diantimony triselenide (space group Pnma, no. 62), freestanding sheet, thickness of 2 layers
functional: PBE+D3(BJ)
calculated smallest direct gap: 0.877 eV
experiment: bulk Sb2Se3 (orthorhombic, Pnma): smallest direct gap 1.17 eV (298 K)